DFT results

the MgY₈S₄(101) surface (I4/m) (7.3 Å film) was studied in DFT (PBEsol), where its density of states within about 0.2 eV of the Fermi level equals 0.900 states/eV per atom.
Within DFT (PBEsol), the TaRh₃(0001) surface (P6₃/mmc) (13.3 Å film) is found to have a density of states within about 0.2 eV of the Fermi level of 0.866 states/eV per atom.
Within hybrid DFT (HSE06), the Mg₂Pd₄In₃(112̄0) surface (P3̄m1) (9.1 Å film) is found to have a density of states within about 0.2 eV of the Fermi level of 0.329 states/eV per atom.
the Ag₃Cd₂BiO₆(010) surface (C2/m) (15.2 Å film) was studied in WC, where its density of states within about 0.2 eV of the Fermi level equals 0.266 states/eV per atom.
The (11-20) surface of Mg2Pd4AuBi (R-3m) (4.5 Å film) was studied in HSE12s, where its density of states within about 0.2 eV of the Fermi level equals 0.394 states/eV per atom.
the Au₈Zn₂Sn(100) surface (C2/m) (14.1 Å film) was studied in hybrid DFT (HSE06), where its density of states within about 0.2 eV of the Fermi level equals 0.241 states/eV per atom.
The (11-20) surface of HfSi2 (P6222) (10.6 Å film) was studied in r²SCAN+D3(BJ)-ATM, where its density of states within about 0.2 eV of the Fermi level equals 0.471 states/eV per atom.
Within MS0, a 2D sheet of HfTe (P4/nmm) (3 layers) is found to have a density of states within about 0.2 eV of the Fermi level of 0.658 states/eV per atom.
Sc₂IrAl (P4/mmm) was studied in BEEF-vdW, where its density of states within about 0.2 eV of the Fermi level equals 0.501 states/eV per atom, its mean Fermi velocity equals 4.629 10⁵ m/s, its shear modulus (Hill average) equals 32.98 GPa, its Young's modulus (Hill average) equals 89.73 GPa, its elastic constant C11 equals 124.5 GPa and its elastic constant C12 equals 119.2 GPa.
the Nb₄AlB(101) surface (P4/mcc) (7.7 Å film) was studied in DFT (PBEsol), where its density of states within about 0.2 eV of the Fermi level equals 0.785 states/eV per atom.
The (110) surface of CrPd4 (I4/m) (8.6 Å film) was studied in DFT (PBEsol) (remark: not the ground state), where its density of states within about 0.2 eV of the Fermi level equals 1.223 states/eV per atom, its spin polarisation near the Fermi level equals 61.47 % and its largest spin moment on one atom equals 2.880 μB.
Within DFT (PBEsol), YFeGe₂ (R3̄m) (remark: not the ground state) is found to have a density of states within about 0.2 eV of the Fermi level of 0.722 states/eV per atom, a mean Fermi velocity of 3.374 10⁵ m/s, a spin polarisation near the Fermi level of -19.19 %, a shear modulus (Hill average) of 40.68 GPa, a Young's modulus (Hill average) of 107.9 GPa and an elastic constant C11 of 193.1 GPa.
The (100) surface of Ba4ZnO (Cmcm) (10.2 Å film) was studied in MS-PBEl, where its density of states within about 0.2 eV of the Fermi level equals 0.904 states/eV per atom.
Within BLYP, the YScGe₂(010) surface (Pmc2₁) (5.6 Å film) is found to have a density of states within about 0.2 eV of the Fermi level of 0.993 states/eV per atom.
the VPd₂Zn(110) surface (P4/mmm) (5.8 Å film) was studied in r²SCAN+D3(BJ), where its density of states within about 0.2 eV of the Fermi level equals 0.838 states/eV per atom.
Within HSEsol, the TiAl₂(101̄0) surface (P6₃/mmc) (8.8 Å film) is found to have a density of states within about 0.2 eV of the Fermi level of 0.393 states/eV per atom.
Within DFT (PBEsol), a (110) thin film of ErZn (about 7 Å thick, with Lu for the outermost Er) (remark: doubtful) is found to have a density of states within about 0.2 eV of the Fermi level of 1.646 states/eV per atom and a spin polarisation near the Fermi level of -37.89 %.
Within AM05, the MgY₂Au(110) surface (P4/mmm) (10.4 Å film) is found to have a density of states within about 0.2 eV of the Fermi level of 0.977 states/eV per atom.
Within HSE12s, the (010) surface of ScHfAu4 (C2/m) (7.0 Å film) is found to have a density of states within about 0.2 eV of the Fermi level of 0.378 states/eV per atom.
the CoWP₂(112̄0) surface (P6₃/mmc) (8.2 Å film) was studied in DFT (r2SCAN), where its density of states within about 0.2 eV of the Fermi level equals 0.634 states/eV per atom.
the Au₃In₂Bi₂(001) surface (C2/m) (17.2 Å film) was studied in SG4, where its density of states within about 0.2 eV of the Fermi level equals 0.383 states/eV per atom.
Within DFT-LDA, the Nb₂Sn(001) surface (I4/mmm) (18.1 Å film) is found to have a density of states within about 0.2 eV of the Fermi level of 0.870 states/eV per atom.
the TiNbMo(112̄0) surface (P3m1) (4.5 Å film) was studied in optB88-vdW, where its density of states within about 0.2 eV of the Fermi level equals 1.502 states/eV per atom.
Within r²SCAN+D3(BJ)-ATM, NbRuCu (I4mm) is found to have a density of states within about 0.2 eV of the Fermi level of 0.618 states/eV per atom and a mean Fermi velocity of 2.104 10⁵ m/s.